With r2SCAN+rVV10//rev-vdW-DF2, we obtain for adsorbed NH on the N/Ti-terminated (100) surface of TiN (1.07 nm² of surface per periodic cell) (remark: not checked against measurements) an average formation energy per adsorbate at a coverage of 0.9 nm⁻², relative to gas-phase NH₃ and H₂ of 0.51 eV and an average formation energy per adsorbate at a coverage of 3.7 nm⁻², relative to gas-phase NH₃ and H₂ of 0.62 eV. With r2SCAN-D4//PBE0-D3(BJ), we obtain for the gas-phase reaction Al(CH3CH(CH2)CH3)2(acac) → Al(CH3C(O)CHC(CH2)O)(CH3CH(CH2)CH3) + CH3CH(CH3)CH3 (acac: acetylacetonate) (remark: the same calculation in ωB97M-V missed its lab check on main-group barriers) an activation enthalpy ΔH‡ at 298 K, one step of 204.4 kJ mol⁻¹.